Calculated properties

Compound & Symmetry & System & Functional & Electron work function [eV] \\
\hline
Ni4ZnAl3 & #123 & (1 1 0)-oriented surface, 4.0-Å-thick slab & HSE06 & 4.6 \\